{"formula": "Ru substituting for Mo at the coincidence interface of tetragonal MoSi2(110) with Ti-terminated TiN(111)", "case": "one solute atom per 0.71 nm², matched at 4:9 surface cells, rotated by 0.1°, TiN strained by 0.9% and 0.6%", "xc": "GGA-PBEsol", "remark": "not checked against measurements; an idealized interface, with no sites tried inside the TiN", "minimum segregation energy over all sites, relative to a substitutional site in bulk MoSi2 (negative if bound) [eV]": -0.83}
{"formula": "Ru-for-Si substitution at the (114)[1-10] symmetric tilt grain boundary in MoSi2 with the C11b structure", "case": "substituting on the most open Si site, one solute atom per 0.81 nm²", "xc": "r²SCAN", "remark": "not checked against measurements; may not be fully relaxed; the solute relaxes over 1 Å off that site", "segregation energy relative to a substitutional site in bulk MoSi2 (negative = favorable segregation) [eV]": -3.25}